Computed values

compound & system & method & result \\
\hline
activated complex in the gas-phase protolytic reaction between TaCl₅ and N₂H₄ that yields Ta(NH₂NH)Cl₄ and HCl & singlet pathway, elementary step 2 of 2 & ωB97X-D3(BJ) & imag. freq. (abs. value) 154 1/cm; Cl–H bond length (additional bond between the reactants) 2.25 Å; Mayer bond order (MBO) of the additional Cl–H bond linking the reactants 0.16; net Hirshfeld charge on the first reactant moiety -0.32 e \\
the transition state of the gas-phase ligand exchange Ir(acac)(cod) + SiH2Cl2 → Ir(cod)Cl + SiH2ClOC(CH3)(CHC(CH3)(O)) & singlet path; acac: acetylacetonate, cod: 1,5-cyclooctadiene & ωB97X-D3(BJ) & imag. freq. (abs. value) 112 1/cm; net Hirshfeld charge on the first reactant moiety 0.22 e \\
activated complex in the gas-phase protolytic reaction between AlF₃ and HI that yields AlF₂I and HF & S = 0 pathway & ωB97X-D3(BJ) & imag. freq. (abs. value) 774 1/cm; net Hirshfeld charge on the first reactant moiety -0.18 e \\
abstraction saddle point of the gas-phase reaction InCl₃ + SiH₃ → InCl₂ + SiH₃Cl & doublet reaction channel & ωB97X-D3(BJ) & imag. freq. (abs. value) 178 1/cm; In–Si bond length (additional bond between the reactants) 2.74 Å; Mayer bond order (MBO) of the additional In–Si bond linking the reactants 0.52; net Hirshfeld charge on the first reactant moiety -0.10 e; net unpaired spin population on the atoms from the first reactant 0.64 \\